DFT results

CuEu2KS6 (#70) | r2SCAN meta-GGA | magnetisation: 0.58 T | spin polarisation at Fermi level: 100 %
Y3CuTe2 (C2/m) | r²SCAN+rVV10 | field gradient Vzz (Cu): -1.36 ×10²¹ V/m² | field gradient's asymmetry (Cu): 0.02 | quadrupole coupling size (Cu): 7.22 MHz | highest NQR line (Cu): 3.61 MHz
CrTi2V3(PO4)6 (P1) | r²SCAN+U shifted to the HSE06 gap | refractive index at 589 nm (at 48° from c): 1.79 | refractive index at 589 nm (at 48° from b): 1.80 | refractive index at 589 nm (at 25° from a): 1.88
AmGaO6Te (#163) | r2SCAN meta-GGA | volume: 12.9 Å³ per atom